| formula | symmetry | case | functional | remark | result |
|---|---|---|---|---|---|
| additional B atom in a-WSi2 | - | mean over cells, no tunneling | PBEsol + harmonic transition-state theory on rescaled r²SCAN geometries and vibrations | not checked against measurements; a site's energy may be too low, if the glass itself settled; the glass itself settled at a site, which makes this unsure; a most stable site has a host atom moved to another place, and a lower one may have been missed; for H in metallic glasses such barriers are mostly above the measured ones; a learned potential made the glass; may be off by several orders of magnitude | diffusion coefficient at 25 °C as log₁₀(D/(m²/s)) -38.3; diffusion coefficient at 100 °C as log₁₀(D/(m²/s)) -32.0; diffusion coefficient at 400 °C as log₁₀(D/(m²/s)) -20.7 |
| additional Cl atom in a-Ta75Si25 | - | mean over cells, no tunneling | RPBE + harmonic transition-state theory on rescaled r²SCAN geometries and vibrations | not checked against measurements; a most stable site has a host atom moved to another place, and a lower one may have been missed; the glass itself settled at a site, which makes this unsure; for H in metallic glasses such barriers are mostly above the measured ones; a learned potential made the glass; may be off by several orders of magnitude | diffusion coefficient at 25 °C as log₁₀(D/(m²/s)) -43.4; diffusion coefficient at 100 °C as log₁₀(D/(m²/s)) -36.0; diffusion coefficient at 400 °C as log₁₀(D/(m²/s)) -22.9 |
| N6 Ta5 | P63/mcm, No. 193 | migration of the H interstitial, no tunneling, in the slowest direction, within the (001) plane | PBEsol + harmonic transition-state theory on rescaled r²SCAN geometries and vibrations | not checked against measurements; the real crystal is probably full of vacancies, unlike this ideal one; most of the impurity would be trapped at vacancies, so a measured diffusivity would be lower | log₁₀[D(100 °C)/(m² s⁻¹)] -40.7; log₁₀[D(400 °C)/(m² s⁻¹)] -25.1; log₁₀[D(800 °C)/(m² s⁻¹)] -17.9; apparent activation energy of the diffusion coefficient at 400 °C 2.59 eV; common logarithm of the diffusion frequency factor D₀ in m²/s at 400 °C -5.7 |
| titanium trialuminide (TiAl3) | I4/mmm, No. 139 | migration of the Ar interstitial, at rest Ar takes a site of Al and pushes that atom out, in the slowest direction, along [001] | PBEsol + harmonic transition-state theory on rescaled r²SCAN geometries and vibrations | not checked against measurements; the lowest interstitial has a host atom off its site, which may take a high barrier to reach; in the undisturbed crystal it would dissolve less, bind to vacancies much more strongly and perhaps move faster; one saddle of the network is mostly a move of host atoms, with an assumed prefactor; most of the impurity would be trapped at vacancies, so a measured diffusivity would be lower; reaching this path from the most stable site may cost more | log₁₀[D(100 °C)/(m² s⁻¹)] -25.5; log₁₀[D(400 °C)/(m² s⁻¹)] -17.2; log₁₀[D(800 °C)/(m² s⁻¹)] -13.4; apparent activation energy of the diffusion coefficient at 400 °C 1.37 eV; common logarithm of the diffusion frequency factor D₀ in m²/s at 400 °C -7.0 |
| tantalum disilicide (TaSi2) | P6222, No. 180 | migration of the N interstitial, in the fastest direction, within the (001) plane | PBEsol + harmonic transition-state theory on rescaled r²SCAN geometries and vibrations | not checked against measurements; a lower path may have been missed | log₁₀[D(100 °C)/(m² s⁻¹)] -16.8; log₁₀[D(400 °C)/(m² s⁻¹)] -12.2; log₁₀[D(800 °C)/(m² s⁻¹)] -10.0; apparent activation energy of the diffusion coefficient at 400 °C 0.77 eV; common logarithm of the diffusion frequency factor D₀ in m²/s at 400 °C -6.5 |
| Al1 N2 Ti1 | I41/amd, No. 141 | migration of the Cl interstitial, at rest Cl takes a site of N and pushes that atom out, in the slowest direction, along [001] | r²SCAN + harmonic transition-state theory | not checked against measurements; the small cell strains the interstitial, raising its energy; the small cell strains the saddle, raising its energy; a lower path may have been missed; most of the impurity would be trapped at vacancies, so a measured diffusivity would be lower | log₁₀[D(100 °C)/(m² s⁻¹)] -59.8; log₁₀[D(400 °C)/(m² s⁻¹)] -36.1; log₁₀[D(800 °C)/(m² s⁻¹)] -25.2; apparent activation energy of the diffusion coefficient at 400 °C 3.93 eV; common logarithm of the diffusion frequency factor D₀ in m²/s at 400 °C -6.7 |
| hafnium diboride (HfB2) | P6/mmm, No. 191 | migration of the N interstitial, in the slowest direction, along [001] | r²SCAN + harmonic transition-state theory | not checked against measurements; a lower path may have been missed | log₁₀[D(100 °C)/(m² s⁻¹)] -26.2; log₁₀[D(400 °C)/(m² s⁻¹)] -17.4; log₁₀[D(800 °C)/(m² s⁻¹)] -13.3; apparent activation energy of the diffusion coefficient at 400 °C 1.46 eV; common logarithm of the diffusion frequency factor D₀ in m²/s at 400 °C -6.5 |
| tantalum(III) nitride (TaN) | P-62m, No. 189 | migration of the Br interstitial, at rest Br takes a site of N and pushes that atom out, in the slowest direction, within the (001) plane | r²SCAN + harmonic transition-state theory | not checked against measurements; the small cell strains the interstitial, raising its energy; the small cell strains the saddle, raising its energy; one saddle of the network is mostly a move of host atoms, with an assumed prefactor; a lower path may have been missed; most of the impurity would be trapped at vacancies, so a measured diffusivity would be lower | log₁₀[D(100 °C)/(m² s⁻¹)] -71.4; log₁₀[D(400 °C)/(m² s⁻¹)] -42.2; log₁₀[D(800 °C)/(m² s⁻¹)] -28.6; apparent activation energy of the diffusion coefficient at 400 °C 4.86 eV; common logarithm of the diffusion frequency factor D₀ in m²/s at 400 °C -5.8 |
| nickel disilicide (NiSi2) | Fm-3m, No. 225 | migration of the F interstitial | RPBE + harmonic transition-state theory on rescaled r²SCAN geometries and vibrations | not checked against measurements; most of the impurity would be trapped at vacancies, so a measured diffusivity would be lower | log₁₀[D(100 °C)/(m² s⁻¹)] -18.1; log₁₀[D(400 °C)/(m² s⁻¹)] -12.8; log₁₀[D(800 °C)/(m² s⁻¹)] -10.3; apparent activation energy of the diffusion coefficient at 400 °C 0.88 eV; common logarithm of the diffusion frequency factor D₀ in m²/s at 400 °C -6.2 |
| VSi2 | P6222 | He migration by the interstitial mechanism, in the fastest direction, along [001] | PBEsol + harmonic transition-state theory on rescaled r²SCAN geometries and vibrations | not checked against measurements; rough, as the barrier is comparable to kT; most of the impurity would be trapped at vacancies, so a measured diffusivity would be lower; reaching this path from the most stable site may cost more | log₁₀[D(100 °C)/(m² s⁻¹)] -7.9; log₁₀[D(400 °C)/(m² s⁻¹)] -7.3; log₁₀[D(800 °C)/(m² s⁻¹)] -7.0; apparent activation energy of the diffusion coefficient at 400 °C 0.10 eV; common logarithm of the diffusion frequency factor D₀ in m²/s at 400 °C -6.6 |
| titanium monosilicide (TiSi) | Pnma, No. 62 | migration of the Ar interstitial, in the fastest direction, along [010] | r²SCAN+rVV10 + harmonic transition-state theory on rescaled r²SCAN geometries and vibrations | not checked against measurements; the small cell strains the interstitial, raising its energy; the small cell strains the saddle, raising its energy; the barrier for three-dimensional diffusion is at rougher settings; one hop wasn't confirmed by a DFT saddle, so a barrier may be higher; most of the impurity would be trapped at vacancies, so a measured diffusivity would be lower | log₁₀[D(100 °C)/(m² s⁻¹)] -24.9; log₁₀[D(400 °C)/(m² s⁻¹)] -16.6; log₁₀[D(800 °C)/(m² s⁻¹)] -12.8; apparent activation energy of the diffusion coefficient at 400 °C 1.38 eV; common logarithm of the diffusion frequency factor D₀ in m²/s at 400 °C -6.3 |
| niobium subnitride (Nb2N) | P-31m, No. 162 | migration of the C interstitial, at rest C takes a site of N and pushes that atom out, in the fastest direction, within the (001) plane | PBEsol + harmonic transition-state theory on rescaled r²SCAN geometries and vibrations | not checked against measurements; the lowest interstitial has a host atom off its site, which may take a high barrier to reach; in the undisturbed crystal it would dissolve less, bind to vacancies more strongly and perhaps move faster; reaching this path from the most stable site may cost more | log₁₀[D(100 °C)/(m² s⁻¹)] -49.6; log₁₀[D(400 °C)/(m² s⁻¹)] -30.5; log₁₀[D(800 °C)/(m² s⁻¹)] -21.7; apparent activation energy of the diffusion coefficient at 400 °C 3.16 eV; common logarithm of the diffusion frequency factor D₀ in m²/s at 400 °C -6.8 |
| trinickel aluminide (Ni3Al) | Pm-3m, No. 221 | migration of the Cl interstitial | r²SCAN+rVV10 + harmonic transition-state theory on rescaled r²SCAN geometries and vibrations | not checked against measurements; run without spin, though r2SCAN would give the crystal moments; the small cell strains the interstitial, raising its energy; the small cell strains the saddle, raising its energy; most of the impurity would be trapped at vacancies, so a measured diffusivity would be lower | log₁₀[D(100 °C)/(m² s⁻¹)] -22.4; log₁₀[D(400 °C)/(m² s⁻¹)] -15.2; log₁₀[D(800 °C)/(m² s⁻¹)] -11.9; common logarithm of the diffusion frequency factor D₀ in m²/s at 400 °C -6.4 |
| niobium trialuminide (NbAl3) | I4/mmm, No. 139 | migration of the He interstitial, in the slowest direction, along [001] | r²SCAN + harmonic transition-state theory | not checked against measurements; one hop wasn't confirmed by a DFT saddle, so a barrier may be higher; most of the impurity would be trapped at vacancies, so a measured diffusivity would be lower | log₁₀[D(100 °C)/(m² s⁻¹)] -23.3; log₁₀[D(400 °C)/(m² s⁻¹)] -15.3; log₁₀[D(800 °C)/(m² s⁻¹)] -11.6; apparent activation energy of the diffusion coefficient at 400 °C 1.33 eV; common logarithm of the diffusion frequency factor D₀ in m²/s at 400 °C -5.4 |
| WC | P-6m2 | Ar migration by the interstitial mechanism, at rest Ar takes a site of C and pushes that atom out, in the slowest direction, nearly isotropic | r²SCAN+rVV10 + harmonic transition-state theory on rescaled r²SCAN geometries and vibrations | not checked against measurements; the small cell strains the interstitial, raising its energy; the small cell strains the saddle, raising its energy; most of the impurity would be trapped at vacancies, so a measured diffusivity would be lower | log₁₀[D(100 °C)/(m² s⁻¹)] -47.1; log₁₀[D(400 °C)/(m² s⁻¹)] -29.3; log₁₀[D(800 °C)/(m² s⁻¹)] -21.0; apparent activation energy of the diffusion coefficient at 400 °C 2.97 eV; common logarithm of the diffusion frequency factor D₀ in m²/s at 400 °C -7.0 |
| W | Pm-3n | B migration by the interstitial mechanism | PBEsol + harmonic transition-state theory on rescaled r²SCAN geometries and vibrations | the same calculation in r2SCAN missed its lab check on diffusivities | log₁₀[D(100 °C)/(m² s⁻¹)] -15.4; log₁₀[D(400 °C)/(m² s⁻¹)] -11.5; log₁₀[D(800 °C)/(m² s⁻¹)] -9.7; apparent activation energy of the diffusion coefficient at 400 °C 0.65 eV; common logarithm of the diffusion frequency factor D₀ in m²/s at 400 °C -6.6 |
| additional F atom in a-Ta75Si25 | - | mean over cells, no tunneling | RPBE + harmonic transition-state theory on rescaled r²SCAN geometries and vibrations | not checked against measurements; a most stable site has a host atom moved to another place, and a lower one may have been missed; for H in metallic glasses such barriers are mostly above the measured ones; a learned potential made the glass; may be off by several orders of magnitude | diffusion coefficient at 25 °C as log₁₀(D/(m²/s)) -31.3; diffusion coefficient at 100 °C as log₁₀(D/(m²/s)) -26.4; diffusion coefficient at 400 °C as log₁₀(D/(m²/s)) -17.6 |
| cobalt monoaluminide (CoAl) | Pm-3m, No. 221 | migration of the He interstitial | PBEsol + harmonic transition-state theory on rescaled r²SCAN geometries and vibrations | not checked against measurements; run without spin, though r2SCAN would give the crystal moments; the barrier differs much at the rougher settings that chose the path; most of the impurity would be trapped at vacancies, so a measured diffusivity would be lower | log₁₀[D(100 °C)/(m² s⁻¹)] -10.4; log₁₀[D(400 °C)/(m² s⁻¹)] -8.4; log₁₀[D(800 °C)/(m² s⁻¹)] -7.5; apparent activation energy of the diffusion coefficient at 400 °C 0.33 eV; common logarithm of the diffusion frequency factor D₀ in m²/s at 400 °C -6.0 |
| niobium(IV) carbide (NbC) | Fm-3m, No. 225 | migration of the F interstitial, at rest F takes a site of C and pushes that atom out | r²SCAN+rVV10 + harmonic transition-state theory on rescaled r²SCAN geometries and vibrations | not checked against measurements; one saddle of the network is mostly a move of host atoms, with an assumed prefactor; most of the impurity would be trapped at vacancies, so a measured diffusivity would be lower | log₁₀[D(100 °C)/(m² s⁻¹)] -36.3; log₁₀[D(400 °C)/(m² s⁻¹)] -23.9; log₁₀[D(800 °C)/(m² s⁻¹)] -18.1; apparent activation energy of the diffusion coefficient at 400 °C 2.06 eV; common logarithm of the diffusion frequency factor D₀ in m²/s at 400 °C -8.5 |
| zirconium disilicide (ZrSi2) | Cmcm, No. 63 | migration of the F interstitial, in the fastest direction, along [100] | r²SCAN+rVV10 + harmonic transition-state theory on rescaled r²SCAN geometries and vibrations | not checked against measurements; most of the impurity would be trapped at vacancies, so a measured diffusivity would be lower | log₁₀[D(100 °C)/(m² s⁻¹)] -14.4; log₁₀[D(400 °C)/(m² s⁻¹)] -10.7; log₁₀[D(800 °C)/(m² s⁻¹)] -8.9; apparent activation energy of the diffusion coefficient at 400 °C 0.62 eV; common logarithm of the diffusion frequency factor D₀ in m²/s at 400 °C -6.0 |
| RhSi | Pnma | Cl migration by the interstitial mechanism, at rest Cl takes a site of Si and pushes that atom out, in the fastest direction, along [010] | PBEsol + harmonic transition-state theory on rescaled r²SCAN geometries and vibrations | not checked against measurements; the small cell strains the saddle, raising its energy; the barrier for three-dimensional diffusion is at rougher settings; one hop wasn't confirmed by a DFT saddle, so a barrier may be higher; most of the impurity would be trapped at vacancies, so a measured diffusivity would be lower | log₁₀[D(100 °C)/(m² s⁻¹)] -20.6; log₁₀[D(400 °C)/(m² s⁻¹)] -14.3; log₁₀[D(800 °C)/(m² s⁻¹)] -11.3; apparent activation energy of the diffusion coefficient at 400 °C 1.05 eV; common logarithm of the diffusion frequency factor D₀ in m²/s at 400 °C -6.4 |
| titanium (Ti) | P63/mmc, No. 194 | migration of the Ar interstitial, in the slowest direction, along [001] | PBEsol + harmonic transition-state theory on rescaled r²SCAN geometries and vibrations | not checked against measurements; most of the impurity would be trapped at vacancies, so a measured diffusivity would be lower | log₁₀[D(100 °C)/(m² s⁻¹)] -19.2; log₁₀[D(400 °C)/(m² s⁻¹)] -13.2; log₁₀[D(800 °C)/(m² s⁻¹)] -10.5; apparent activation energy of the diffusion coefficient at 400 °C 1.00 eV; common logarithm of the diffusion frequency factor D₀ in m²/s at 400 °C -5.8 |
| Al1 C1 Ti2 | P63/mmc, No. 194 | migration of the Cl interstitial, in the slowest direction, along [001] | r²SCAN + harmonic transition-state theory | not checked against measurements; one saddle of the network is mostly a move of host atoms, with an assumed prefactor; a lower path may have been missed; most of the impurity would be trapped at vacancies, so a measured diffusivity would be lower | log₁₀[D(100 °C)/(m² s⁻¹)] -74.2; log₁₀[D(400 °C)/(m² s⁻¹)] -43.9; log₁₀[D(800 °C)/(m² s⁻¹)] -29.8; apparent activation energy of the diffusion coefficient at 400 °C 5.04 eV; common logarithm of the diffusion frequency factor D₀ in m²/s at 400 °C -6.1 |
| ditantalum carbide (Ta2C) | P-3m1, No. 164 | migration of the O interstitial, in the slowest direction, along [001] | r²SCAN+rVV10 + harmonic transition-state theory on rescaled r²SCAN geometries and vibrations | not checked against measurements; one saddle of the network is mostly a move of host atoms, with an assumed prefactor | log₁₀[D(100 °C)/(m² s⁻¹)] -69.5; log₁₀[D(400 °C)/(m² s⁻¹)] -40.9; log₁₀[D(800 °C)/(m² s⁻¹)] -27.6; apparent activation energy of the diffusion coefficient at 400 °C 4.75 eV; common logarithm of the diffusion frequency factor D₀ in m²/s at 400 °C -5.3 |
| Ni3Si | Pm-3m | Cl migration by the interstitial mechanism | r²SCAN+rVV10 + harmonic transition-state theory on rescaled r²SCAN geometries and vibrations | not checked against measurements; the small cell strains the interstitial, raising its energy; the small cell strains the saddle, raising its energy; most of the impurity would be trapped at vacancies, so a measured diffusivity would be lower; reaching this path from the most stable site may cost more | log₁₀[D(100 °C)/(m² s⁻¹)] -9.0; log₁₀[D(400 °C)/(m² s⁻¹)] -8.3; log₁₀[D(800 °C)/(m² s⁻¹)] -8.0; apparent activation energy of the diffusion coefficient at 400 °C 0.10 eV; common logarithm of the diffusion frequency factor D₀ in m²/s at 400 °C -7.6 |